DFT results

Formula  Space group  Case  Method  Result
Ni$_{3}$N (nickel nitride)  P6$_{3}$22  Ni-site Co ($\mathrm{Co_{Ni}}$), 1 in 18  HSE06 hybrid DFT  substitution energy 0.9 eV
Mg$_{4}$GaSn  P4/mmm  -  SevenNet-l3i5 (machine-learned potential)  compression modulus 45 GPa